formula; space group; theory; ΔEf [eV/atom]; expt.
MgAl2Ge2O8; Cmce; r²SCAN; -2.6; -
NaMo3Te3; P63/m; r2SCAN+rVV10; -0.5; -
calcium titanate (CaTiO₃); No. 127; r²SCAN; -3.4; CaTiO3 (perovskite, orthorhombic, Pnma): formation enthalpy = -1661 kJ/mol (298 K)
scandium chloride (ScCl₃); No. 221; r²SCAN; -2.3; ScCl3 (BiI3 type, R-3): formation enthalpy = -215 kcal/mol (298 K)
PdSrP; No. 194; r²SCAN; -1.1; -
Mg2InB3; C2/m; r²SCAN; -0.1; -
PtNdSiF; No. 129; r²SCAN; -2.1; -
K2HgSn; Cmcm; r2SCAN+rVV10; -0.3; -
BiCuS2; Pnma; r2SCAN+rVV10; -0.4; formation enthalpy = -138.2 kJ/mol (298 K, EMF)
Ga₂BeSe₄; No. 121; r²SCAN; -0.8; -
Al₃ZnLa; No. 107; r²SCAN; -0.5; -
Ti₂B; No. 63; r²SCAN; -0.5; -
KSnH3; R3m; r²SCAN; 0.0; -
SnCs₂Cl₄; No. 41; r2SCAN+rVV10; -1.9; -
AcPbTlCl₆; No. 44; r2SCAN+rVV10; -2.0; -
TlPtPd₂; No. 139; r²SCAN; -0.2; -